{"compound": "C10H4F2O2Se", "space_group": "Pnma", "method": "r²SCAN+D3(BJ)", "calculated minimum direct band gap [eV]": 3.595}
{"compound": "Be3Zn3S4Te2", "space_group": "P3m1, trigonal", "method": "HSE06 hybrid DFT", "calculated Eg [eV]": 2.36}
{"compound": "V3Al", "space_group": "P4/mmm", "method": "r2SCAN meta-GGA", "formation enthalpy [eV per atom]": -0.17}
{"compound": "Hf10Ga6N", "space_group": "P-31m, trigonal", "method": "v2-sregTM", "electronic density of states near the Fermi level (within about 0.4 eV) [states/eV per atom]": 0.647}
{"compound": "SrPbSCl2", "space_group": "P2/m", "system": "on the lattice of SrCaSCl2", "method": "SOGGA11-X", "calculated minimum direct band gap [eV]": 4.593}
{"compound": "UPd2Ge2", "space_group": "I4/mmm, tetragonal", "method": "HSE06 hybrid DFT", "formation enthalpy [eV per atom]": -0.82}
{"compound": "CoNiCu4Al4", "space_group": "Cm", "method": "AM05", "remark": "doubtful: it includes the strain energy of another functional's geometry", "formation enthalpy [eV per atom]": -0.19}
{"compound": "HfTaSeTe3", "space_group": "Pm", "system": "+1% biaxial strain in the (001) plane", "method": "r²SCAN+rVV10", "cell volume per atom [Å3/atom]": 27.9}
{"compound": "Hg3ZnSTe3", "space_group": "R3m, rhombohedral", "method": "r2SCAN meta-GGA", "formation enthalpy [eV per atom]": -0.29}
{"compound": "InGa6Sb7", "space_group": "R3, rhombohedral", "method": "DFT-LDA", "remark": "doubtful: it includes the strain energy of another functional's geometry", "formation enthalpy [eV per atom]": -0.12}
{"compound": "La6Co2Pd", "space_group": "P-31c", "method": "MACE-MPA-0 (machine-learned potential)", "cell volume per atom [Å3/atom]": 33.2}
{"compound": "LaFeO3", "space_group": "Imma", "system": "+0.8% biaxial strain in the (001) plane", "method": "r2SCAN meta-GGA", "calculated Eg [eV]": 0.00}
{"compound": "Gd2MoO6", "space_group": "I-42m, tetragonal", "system": "pressure: 16 GPa", "method": "DFT (PBEsol)", "cell volume per atom [Å3/atom]": 13.1}
{"compound": "Pd5Li2Sb", "space_group": "I4/mmm", "method": "DFT (PBEsol)", "formation enthalpy [eV per atom]": -0.39}
{"compound": "C6H12N2O4", "space_group": "P-1, triclinic", "system": "pressure: 2 GPa", "method": "HSE06+D3", "d_max from N to its first coordination shell [Å]": 1.049, "volume strain εV [%]": -7.229}
{"compound": "MgLi2TiS4", "space_group": "I-42m", "method": "DD-r²SCANH", "calculated minimum direct band gap [eV]": 4.161}
{"compound": "Ba3FeSn2O9", "space_group": "P-3m1", "system": "at 5 GPa", "method": "HSE06 hybrid DFT", "calculated Eg [eV]": 0.00}
{"compound": "GaAlTe3", "space_group": "Cmc21, orthorhombic", "method": "r²SCAN+D3(BJ)", "calculated density [g/cm³]": 5.442, "mean nearest-neighbour (NN) spacing [Å]": 2.633, "lattice constant a [Å]": 4.107, "b [Å]": 21.19, "c-axis length [Å]": 6.724, "average first-shell bond length around the Te site [Å]": 2.738}
{"compound": "Mg2Fe2Ge2N", "space_group": "C2/m", "method": "MS-PBEl", "electronic density of states near the Fermi level (within about 0.2 eV) [states/eV per atom]": 0.447}
{"compound": "FeCo3Si2", "space_group": "C2/m, monoclinic", "system": "C2/m-ordered, unlike-pair fraction 41%", "method": "PBEsol+DMFT", "max. long-lived d moment (PM state) [μ_B]": 0.758, "maximum instantaneous local moment of a d shell [μ_B]": 1.728, "effective mass enhancement": 1.868}
{"compound": "magnesium orthostannate (Mg2SnO4)", "space_group": "C2/m, monoclinic", "system": "uniaxial ε_[100] = +1.5%, ε⊥ = 0", "method": "DFT-LDA", "directionally averaged hole effective mass (harmonic mean) [m₀]": 2.198}
{"compound": "InAl2BP4", "space_group": "Cm", "method": "LAK", "electron effective mass [m₀]": 0.38}
{"compound": "In2GeTe4", "space_group": "I-4m2, tetragonal", "method": "r2SCAN meta-GGA", "cell volume per atom [Å3/atom]": 30.6}
{"compound": "ErSH", "space_group": "P-6m2", "method": "DFT (PBEsol)", "net spin moment [μB per atom]": 0.97}